Computed values

At the r2SCAN meta-GGA level, the F-43m BAs host with carbon incorporated at 1.56% of the arsenic lattice positions (5.7×10²⁰ cm⁻³) (periodic array of neutral dopants, at the undoped r2SCAN lattice) (remark: the same calculation in HSE06 missed its lab check) shows a spin-orbit correction to the optical mass of the rigid-band host at equal hole concentration of 14 %.
According to r2SCAN meta-GGA, crystalline Si₃Ge (P-4m2) with 7.5×10²⁰ cm⁻³ of Tl impurities at 2.08% Si-site occupancy (ordered alloy, periodic array of neutral dopants, site beside 2 Si and 2 Ge, at the undoped r2SCAN lattice, site symmetry mm2) (remark: the same calculation in HSE06 missed its lab check; another form is close in energy, and other methods may prefer it) has a spin-orbit correction to the optical mass of the rigid-band host at equal hole concentration of 5 %.